Crystal & Space group & Case & Functional & Remark & Result \\
\hline
MoSe$_3$Te$_3$W$_2$ & Cm & - & DFT-LDA & - & directionally averaged hole effective mass (harmonic mean) 1.280 m_e \\
Be$_4$SSe$_3$Te$_6$Zn$_6$ & Pm & - & revPBE & - & directionally averaged hole effective mass (harmonic mean) 0.290 m_e \\
HgSe$_8$Zn$_7$ & Pm & - & GLLB-SC & - & directionally averaged hole effective mass (harmonic mean) 0.309 m_e \\
Bi$_2$STe$_2$ & R$\bar{3}$m & nanosheet, 2L & PBEsol+D3(BJ) & - & directionally averaged hole effective mass (harmonic mean) 0.305 m_e \\
HfGeSi4N8 & I-4 & - & r2SCAN meta-GGA & doubtful & directionally averaged hole effective mass (harmonic mean) 2.249 m_e \\
Ga$_4$SSe$_2$Te & P3m1 & - & PBEsol+D3 & - & directionally averaged hole effective mass (harmonic mean) 0.187 m_e; Hill-averaged shear modulus G$_H$ 20.45 GPa; E$_{Hill}$ 50.96 GPa; frequency of the highest optical mode at Γ in the computed cell 325.3 1/cm; Poisson's ratio (Voigt–Reuss–Hill average) 0.246 \\
copper(I) iodide & P3m1 & nanosheet, 3L & r2SCAN+D3(BJ) & - & directionally averaged hole effective mass (harmonic mean) 0.557 m_e \\
Ge$_3$Sb$_2$Se$_3$Te$_3$ & Cm & - & DFT-LDA & - & directionally averaged hole effective mass (harmonic mean) 0.269 m_e \\
ε-molybdenum trioxide & - & nanosheet, 1 layer thick & vdW-DF2 & - & directionally averaged hole effective mass (harmonic mean) 1.283 m_e \\
Al$_5$As$_4$P & Imm2 & - & DFT (PBE) & doubtful & directionally averaged hole effective mass (harmonic mean) 0.419 m_e \\
CsRbH4P2O8 & Pm & - & DFT (PBEsol) & doubtful & directionally averaged hole effective mass (harmonic mean) 5.001 m_e \\
Y2AlGaO6 & R-3 & - & DFT (PBEsol) & - & directionally averaged hole effective mass (harmonic mean) 1.062 m_e; frequency of the highest optical mode at Γ in the computed cell 735.0 1/cm \\
MgHgCd2Te4 & I-4 & - & DFT-LDA & - & directionally averaged hole effective mass (harmonic mean) 0.160 m_e; Hill-averaged shear modulus G$_H$ 12.75 GPa; E$_{Hill}$ 35.01 GPa; frequency of the highest optical mode at Γ in the computed cell 258.6 1/cm; mixing energy relative to MgCdTe$_2$ and HgCdTe$_2$ in the I$\bar{4}$2d structure 3.292 meV per atom; Poisson's ratio (Voigt–Reuss–Hill average) 0.373 \\
γ-GaSe & R3m & sheet, 3 layers & GLLB-SC & - & directionally averaged hole effective mass (harmonic mean) 2.934 m_e \\
HfO$_6$Sr$_2$Zr & I4/m & - & r2SCAN meta-GGA & - & directionally averaged hole effective mass (harmonic mean) 2.312 m_e; frequency of the highest optical mode at Γ in the computed cell 819.0 1/cm \\
Ge$_2$MgO$_6$Zn & C2/c & - & DFT (PBEsol) & doubtful & directionally averaged hole effective mass (harmonic mean) 2.349 m_e \\
In$_2$SeTe & R3m & nanosheet, 3L & r2SCAN+D3(BJ) & - & directionally averaged hole effective mass (harmonic mean) 1.134 m_e \\
HfSn5C6 & P31m & - & SCAN & - & directionally averaged hole effective mass (harmonic mean) 0.390 m_e \\
Cs$_4$GeI$_{12}$Pb$_2$Sn & Pm & - & DFT-LDA & - & directionally averaged hole effective mass (harmonic mean) 1.046 m_e; mixing energy relative to Cs$_2$PbSnI$_6$ and Cs$_2$PbGeI$_6$ in the Pmc21 structure 0.430 meV per atom \\
GaO$_6$Y$_3$ & R3 & - & DFT (PBEsol) & doubtful & directionally averaged hole effective mass (harmonic mean) 2.663 m_e \\
LiAuI4 & P21/c & sheet, 2 layers & PBE+D3(BJ) & - & directionally averaged hole effective mass (harmonic mean) 0.748 m_e \\
GeS$_2$Se$_2$Sn & Pm & - & DFT-LDA & doubtful: the gap is so narrow that the bands may be inverted & directionally averaged hole effective mass (harmonic mean) 0.522 m_e \\
Sn3SiC4 & P-43m & - & DFT (PBE) & - & directionally averaged hole effective mass (harmonic mean) 0.504 m_e; Hill-averaged shear modulus G$_H$ 100.4 GPa; E$_{Hill}$ 244.3 GPa; frequency of the highest optical mode at Γ in the computed cell 673.3 1/cm; mixing energy relative to SiC and SnC in the F$\bar{4}$3m structure 65.90 meV per atom; Poisson's ratio (Voigt–Reuss–Hill average) 0.217 \\
SiGe3N4O2 & P1 & - & PBE+D3(BJ) & doubtful & directionally averaged hole effective mass (harmonic mean) 2.696 m_e \\